Crystal, Symmetry, Case, Method, Result, observed
O4ScTa, Cmmm, -, HSE, theoretical bandgap 4.12 eV, -
Ca2O6SnZr, P4/mmm, -, rigid-ion Morse (force field), Voigt–Reuss–Hill shear modulus 95.23 GPa; E_VRH 241.1 GPa; elastic stiffness c11 290.9 GPa; elastic stiffness c12 148.4 GPa; elastic stiffness c13 71.70 GPa; elastic stiffness c33 378.2 GPa, -
O2Si, I4_1/amd, -, GGA-PBEsol, length of lattice vector a 3.503 Å; c-axis lattice parameter 8.448 Å; density ρ 3.850 g/cc; average nearest-neighbor distance 1.763 Å, O2Si (phase not stated): density 2.6 g/cm³ (not fused silica)
wurtzite AlN, P63mc, +1% uniaxial strain along [0001], GGA-PBE, minimum optical phonon frequency ω_min at the Γ point (imaginary modes negative) 234.9 cm-1, -
WVS2Se2, -, sheet, revPBE, total magnetic moment per atom 0.02 μ_B/atom, -
AgLaO2, P-6m2, -, GGA-PBE, cell volume per atom 18.4 A^3/atom, -
HfZrO4, Cmmm, -1.6% uniaxial strain along [001], GGA-PBEsol, minimum optical phonon frequency ω_min at the Γ point (imaginary modes negative) 112.2 cm-1; mean electronic dielectric constant ε_∞ 4.913; isotropically averaged refractive index n(λ → ∞) 2.216, -
AlNbO4, Pbcn, under biaxial strain of -2.4% in the (001) plane, SevenNet-0 (machine-learned potential), E_strained − E_unstrained 13.75 meV/atom; mean in-plane stress σ_∥ (positive = tensile) -9.017 GPa, -